First-principles data

crystal  space group  case  method  theoretical VBM–CBM gap [eV]
Zr3TiS8  R-3m  -  GW (G0W0 from r²SCAN)  1.56
RbAg$_2$Cl$_3$  -  (010) surface slab, roughly 8 angstroms thick, using the ordered phase's crystallographic axes  SCAN+rVV10  2.61